Computed values

compound	symmetry	case	expt.	method	remark	result
Sr2NiO3F	P4/nmm, no. 129	-	-	PET-OMat-S (machine-learned potential)	-	elastic constant C44 41.63 GPa; Poisson's ratio (Hill average) 0.285; longitudinal speed of sound in a polycrystal 5.453 km/s; transverse speed of sound in a polycrystal 2.988 km/s; elastic Debye temperature 411.8 K
U2N2Te	P-3m1	-	-	MACE-MPA-0 (machine-learned potential)	-	elastic constant C44 69.45 GPa; Poisson's ratio (Hill average) 0.281; longitudinal speed of sound in a polycrystal 4.212 km/s; transverse speed of sound in a polycrystal 2.323 km/s; elastic Debye temperature 288.5 K
In3GaAsSb3	R3m, no. 160	-	-	PET-OMat-S (machine-learned potential)	-	elastic constant C44 17.18 GPa; Poisson's ratio (Hill average) 0.287; Vickers hardness (empirical estimate) 2.945 GPa; longitudinal speed of sound in a polycrystal 3.494 km/s; transverse speed of sound in a polycrystal 1.911 km/s; elastic Debye temperature 197.4 K
Mn4WIn3	P4/mmm	-	-	MACE-MPA-0 (machine-learned potential)	-	elastic constant C44 61.10 GPa; Poisson's ratio (Hill average) 0.296; longitudinal speed of sound in a polycrystal 3.912 km/s; transverse speed of sound in a polycrystal 2.105 km/s; elastic Debye temperature 274.3 K
Ta4V3W	P4/mmm, no. 123	-	-	PET-OMAD-S (machine-learned potential)	-	elastic constant C44 22.74 GPa; Poisson's ratio (Hill average) 0.422; longitudinal speed of sound in a polycrystal 3.978 km/s; transverse speed of sound in a polycrystal 1.463 km/s; elastic Debye temperature 197.7 K
IrCo12Ga3	P4/mmm	-	-	SevenNet-0 (machine-learned potential)	-	elastic constant C44 93.27 GPa; Poisson's ratio (Hill average) 0.359; longitudinal speed of sound in a polycrystal 5.128 km/s; transverse speed of sound in a polycrystal 2.405 km/s; elastic Debye temperature 356.8 K
SrWO4	I41/amd	-	-	SevenNet-0 (machine-learned potential)	-	elastic constant C44 18.66 GPa; Poisson's ratio (Hill average) 0.347; longitudinal speed of sound in a polycrystal 4.047 km/s; transverse speed of sound in a polycrystal 1.958 km/s; elastic Debye temperature 251.1 K
TaMnGaC	P-6m2, no. 187	-	-	PET-OMat-S (machine-learned potential)	-	elastic constant C44 115.5 GPa; Poisson's ratio (Hill average) 0.245; longitudinal speed of sound in a polycrystal 5.311 km/s; transverse speed of sound in a polycrystal 3.088 km/s; elastic Debye temperature 435.6 K
CoAu4Cu5	P3m1	-	-	PET-OMat-S (machine-learned potential)	-	elastic constant C44 13.34 GPa; Poisson's ratio (Hill average) 0.415; longitudinal speed of sound in a polycrystal 3.569 km/s; transverse speed of sound in a polycrystal 1.361 km/s; elastic Debye temperature 188.0 K
In2Tl2Al3As7	R3m	-	-	SevenNet-0 (machine-learned potential)	-	elastic constant C44 16.12 GPa; Poisson's ratio (Hill average) 0.339; longitudinal speed of sound in a polycrystal 3.779 km/s; transverse speed of sound in a polycrystal 1.866 km/s; elastic Debye temperature 206.2 K
6H-silicon carbide	P6_3mc, no. 186	-	C44 = 168 GPa (6H, 70 to 300 K), Poisson's ratio = 0.17 (6H), Knoop hardness = 2460 kgf/mm² (6H), longitudinal speed of sound = 13260 m/s, or 13.26 km/s (6H, 300 K), Debye temperature = 1200 K (6H, 300 K); SiC (phase not stated): transverse speed of sound = 7.74 km/s (ceramic, SiC-B grade, density 3.23 g/cm3)	GFN1-xTB (tight binding)	-	elastic constant C44 116.3 GPa; Poisson's ratio (Hill average) 0.228; Vickers hardness (empirical estimate) 20.49 GPa; longitudinal speed of sound in a polycrystal 11.43 km/s; transverse speed of sound in a polycrystal 6.782 km/s; elastic Debye temperature 996.9 K
Ta5Mn4Ir	P4/mmm, no. 123	-	-	MACE-MPA-0 (machine-learned potential)	-	elastic constant C44 96.90 GPa; Poisson's ratio (Hill average) 0.347; longitudinal speed of sound in a polycrystal 4.726 km/s; transverse speed of sound in a polycrystal 2.290 km/s; elastic Debye temperature 312.5 K
CsCl-type VRu	-	started as CsCl type	-	PBEsol	-	elastic constant C44 108.0 GPa; Poisson's ratio (Hill average) 0.360; longitudinal speed of sound in a polycrystal 6.360 km/s; transverse speed of sound in a polycrystal 2.970 km/s; elastic Debye temperature 422.2 K
Mn2CrSi	I4/mmm, no. 139	-	-	SevenNet-l3i5 (machine-learned potential)	doubtful: it relaxed to a cell whose proportions differ from the given one's by over 8%	elastic constant C44 107.6 GPa; Poisson's ratio (Hill average) 0.368; longitudinal speed of sound in a polycrystal 7.191 km/s; transverse speed of sound in a polycrystal 3.288 km/s; elastic Debye temperature 489.8 K
Mg4Pd3Cd	R-3m, no. 166	on the lattice of Mg4Pd3Zn	-	PET-OMat-S (machine-learned potential)	-	elastic constant C44 26.03 GPa; Poisson's ratio (Hill average) 0.365; longitudinal speed of sound in a polycrystal 4.510 km/s; transverse speed of sound in a polycrystal 2.081 km/s; elastic Debye temperature 273.9 K
ZnHg4Se2Te3	I-4m2, no. 119	on the lattice of CdHg4Se2Te3	-	SevenNet-l3i5 (machine-learned potential)	-	elastic constant C44 18.71 GPa; Poisson's ratio (Hill average) 0.311; longitudinal speed of sound in a polycrystal 2.719 km/s; transverse speed of sound in a polycrystal 1.423 km/s; elastic Debye temperature 145.7 K
SrCoSb	P6_3/mmc, no. 194	-	-	SevenNet-0 (machine-learned potential)	-	elastic constant C44 20.20 GPa; Poisson's ratio (Hill average) 0.317; longitudinal speed of sound in a polycrystal 3.695 km/s; transverse speed of sound in a polycrystal 1.912 km/s; elastic Debye temperature 215.3 K
Au8Ag	I4/mmm, no. 139	-	-	SevenNet-l3i5 (machine-learned potential)	-	elastic constant C44 12.70 GPa; Poisson's ratio (Hill average) 0.455; longitudinal speed of sound in a polycrystal 2.921 km/s; transverse speed of sound in a polycrystal 0.840 km/s; elastic Debye temperature 108.6 K
Sc2GeO2	I4/mmm, no. 139	-	-	MACE-MPA-0 (machine-learned potential)	-	elastic constant C44 8.69 GPa; Poisson's ratio (Hill average) 0.297
1T-titanium disulfide	-	-	-	r²SCAN+D3(BJ)	-	elastic constant C44 15.51 GPa; Poisson's ratio (Hill average) 0.206
Nb2VCr	P4/mmm, no. 123	on the lattice of Nb2VMo	-	MACE-MPA-0 (machine-learned potential)	-	elastic constant C44 5.97 GPa; Poisson's ratio (Hill average) 0.417
BeMn2Se2Te	P3m1, no. 156	-	-	PBEsol	not the ground state	elastic constant C44 13.01 GPa; largest spin moment on one atom 4.313 μB; Poisson's ratio (Hill average) 0.352; longitudinal speed of sound in a polycrystal 3.997 km/s; transverse speed of sound in a polycrystal 1.909 km/s; elastic Debye temperature 221.9 K
CsRbTeSe	P3m1, no. 156	-	-	PET-OMat-S (machine-learned potential)	-	elastic constant C44 5.73 GPa; Poisson's ratio (Hill average) 0.291; longitudinal speed of sound in a polycrystal 2.207 km/s; transverse speed of sound in a polycrystal 1.198 km/s; elastic Debye temperature 109.5 K
Nb2Al	I4/mmm, no. 139	-	-	PET-OMat-S (machine-learned potential)	-	elastic constant C44 66.44 GPa; Poisson's ratio (Hill average) 0.321; longitudinal speed of sound in a polycrystal 5.846 km/s; transverse speed of sound in a polycrystal 3.000 km/s; elastic Debye temperature 384.0 K